{"formula": "K2NpPuBr8", "sg": "P-1", "xc": "r²SCAN+U", "ΔE_hull [meV/atom]": 61, "density ρ [g/cm^3]": 4.22}
{"formula": "MgMnI4", "sg": "C2/m, no. 12", "xc": "HSE06", "calculated direct band gap [eV]": 3.65, "calculated electronic band gap Eg with SOC included [eV]": 3.45}